DFT results

HSE06-D3//r2SCAN+rVV10 gives bis(N,N'-diisopropylacetamidinato)nickel adsorbed on α-cristobalite SiO2(101) with 4.9 single silanols per nm² (coverage 0.61 per nm², intact) (remark: the same calculation in r2SCAN+rVV10 missed its lab check) an adsorption energy, defined as E(adsorbate/surface) − E(surface) − E(free adsorbate) of -1.26 eV.

HSE06-D3//r2SCAN+rVV10 predicts that HNEtMe adsorbed on Si(100)-(2×1), with one Cl on each dimer atom (coverage 0.85 per nm², intact) (remark: not checked against measurements) has an adsorption energy, defined as E(adsorbate/surface) − E(surface) − E(free adsorbate) of -0.31 eV.

rev-vdW-DF2//r2SCAN+rVV10 gives EtNH2 adsorbed on bare α-Al2O3(0001) (coverage 0.73 per nm², intact) an adsorption energy, defined as E(adsorbate/surface) − E(surface) − E(free adsorbate) of -1.98 eV.

r2SCAN+rVV10 predicts that adsorption structure of NH2 on bare, non-hydroxylated m-HfO2(001) (coverage 0.95 per nm², intact) (remark: not checked against measurements; the surface is metastable, as it has a lower form) has an adsorption energy, defined as E(adsorbate/surface) − E(surface) − E(free adsorbate) of -1.80 eV.